Cu2O10P2U(20-1) slab [C2/m, no. 12], O-terminated, with P, 2 O and O beneath, from the bulk band edges by r²SCAN → electron affinity 8.32 eV
α-Al2O3 [R-3c], N on O's site next to Y on Al's site by r²SCAN (remark: the host may rearrange around N_O–Y_Al(+3)) → transition level above valence band (+3/+1) 0.23 eV
BaCuO2(O2) [P-1], (011) surface, ending in BaO over O by r²SCAN → moment within spheres of topmost atoms (O) 0.31 μB
MgSe2(101) slab [Pnnm, no. 58], Se-terminated, with Mg beneath, from the bulk band edges by r²SCAN → ionization energy 5.57 eV